Compound; Symmetry; Case; Functional; Change in volume [%]
tetragonal CdPbS2; P4/mmm; under 2 GPa; PBE; -3.179
hexagonal Pd4GeSi; P-6m2; under 4.5 GPa; PBE; -2.668
Zn3Ge2; P4/mbm; at 12 GPa; PBE; -13.66
tetragonal NaAuRe2O8; I-4; under 1.5 GPa; PBEsol; -3.405